Computed values

transition-state theory on HSE06-D3(BJ)//r2SCAN+rVV10 predicts that the reaction O-H* + SbCl3 → O-SbCl2* + HCl (first ligand exchange) on α-cristobalite SiO2(101) with 4.9 single silanols per nm² (1.63 nm² cell) (remark: r2SCAN+rVV10 missed its lab check on barriers; the products lie above the transition state; this method's largest rise lies between other states) has a log10 of the surface reaction rate constant in s⁻¹, starting from the adsorbed state, at 300 °C of 6.6 and a log10 of the surface reaction rate constant in s⁻¹, starting from the adsorbed state, at 400 °C of 7.3. transition-state theory on RPBE//r2SCAN+rVV10 predicts that the reaction O-Hf(C5H5)(NMe2)2* + H2O → O-Hf(C5H5)(NMe2)(OH)* + HNMe2 (co-reactant's ligand exchange; following O-H* + HfCp(NMe2)3 → O-Hf(C5H5)(NMe2)2* + HNMe2; the grafted Hf is bonded to two O of the surface) on amorphous InGaZnO4 with 6.9 OH/nm² (A = 1.16 nm² per surface cell) (remark: r2SCAN+rVV10 missed its lab check on barriers; a higher saddle may lie on the way; a lower path may exist; one patch of a glass that a learned potential made; the saddle may be that of another motion) has a log10 of the surface reaction rate constant in s⁻¹, starting from the adsorbed state, at 300 °C of 10.8. transition-state theory on HSE06-D3(BJ)//r2SCAN+rVV10 with a ωB97M-V cluster correction gives the reaction F* + H* → HF(g) (recombinative desorption) at the two atoms of one dimer (Ge-F and Sn-H) on Ge(001)-(2×1):Cl surface, apart from the reacting sites (A = 2.56 nm² per surface cell) (remark: r2SCAN+rVV10 missed its lab check on barriers) a log10 of k in 1/s for the activated step at a temperature of 300 °C of -2.8, a log10 of k in 1/s for the activated step at a temperature of 400 °C of -0.4 and a log10 of k in 1/s for the activated step at a temperature of 500 °C of 1.3. transition-state theory on ωB97M-V//r2SCAN+rVV10 predicts that the reaction O-H* + TiCp2Me2 → O-Ti(C5H5)2Me* + CH4 (first ligand exchange) on hydroxylated anatase TiO2(001) (4.7 terminal OH nm⁻²) (A = 1.28 nm² per surface cell) (remark: r2SCAN+rVV10 missed its lab check on barriers) has a log10 of the surface reaction rate constant in s⁻¹, starting from the adsorbed state, at 100 °C of 6.9, a log10 of the surface reaction rate constant in s⁻¹, starting from the adsorbed state, at 200 °C of 8.0, a log10 of the surface reaction rate constant in s⁻¹, starting from the adsorbed state, at 300 °C of 8.8 and a log10 of the surface reaction rate constant in s⁻¹, starting from the adsorbed state, at 400 °C of 9.3. transition-state theory on ωB97M-V//r2SCAN+rVV10 gives the reaction C2H5* + H* → C2H6(g) (recombinative desorption) at two top atoms that face each other across a trough (Al-C2H5 and Sb-H) on otherwise bare AlSb(110) (A = 1.61 nm² per surface cell) (remark: r2SCAN+rVV10 missed its lab check on barriers) a log10 of k in 1/s for the activated step at a temperature of 400 °C of 3.4, a log10 of k in 1/s for the activated step at a temperature of 550 °C of 5.1 and a log10 of k in 1/s for the activated step at a temperature of 700 °C of 6.3. transition-state theory on HSE06-D3(BJ)//r2SCAN+rVV10 predicts that the reaction O-H* + Ta(OEt)5 → O-Ta(OEt)4* + EtOH (first ligand exchange) on hydroxylated α-Al2O3(0001) with 15.3 bridging OH per nm² (in-plane supercell area of 1.37 nm²) (remark: r2SCAN+rVV10 missed its lab check on barriers; crowded by its periodic images; the products lie above the transition state) has a base-10 logarithm of the forward reaction rate constant (s⁻¹) from the adsorbed complex at 100 °C of 6.1, a base-10 logarithm of the forward reaction rate constant (s⁻¹) from the adsorbed complex at 200 °C of 7.5, a base-10 logarithm of the forward reaction rate constant (s⁻¹) from the adsorbed complex at 300 °C of 8.4 and a base-10 logarithm of the forward reaction rate constant (s⁻¹) from the adsorbed complex at 400 °C of 9.1. transition-state theory on HSE06-D3(BJ)//r2SCAN+rVV10 predicts that the reaction Ge-H* + Zr(NMe2)4 → Ge-NMe2* + ZrH(NMe2)3 (ligand's swap with surface hydrogen) on Ge(100)-(2×1), with one H on each dimer atom (1.28 nm² cell) (remark: not checked against measurements; the products lie above the transition state) has a log10 of the surface reaction rate constant in s⁻¹, starting from the adsorbed state, at 100 °C of 1.7, a log10 of the surface reaction rate constant in s⁻¹, starting from the adsorbed state, at 200 °C of 3.8, a log10 of the surface reaction rate constant in s⁻¹, starting from the adsorbed state, at 300 °C of 5.1 and a log10 of the surface reaction rate constant in s⁻¹, starting from the adsorbed state, at 400 °C of 6.1. transition-state theory on rev-vdW-DF2//r2SCAN+rVV10 predicts that the reaction SiH2Cl* → SiH2* + Cl* (decomposition of an adsorbed fragment; the group's Cl moves to a surface Si atom that is three or more bonds from its site, and its Si atom bonds to a surface Si atom that is two bonds from its site) at the two atoms of one dimer (Si-SiH2Cl and Ge-Cl) on otherwise clean Si(001)-2×1 (2.36 nm² cell) (remark: r2SCAN+rVV10 missed its lab check on barriers; a state with two lone dangling bonds may have a lower, spin-polarized form; the reference surface relaxed to a lower form) has a log10 of k in 1/s for the activated step at a temperature of 400 °C of 8.2.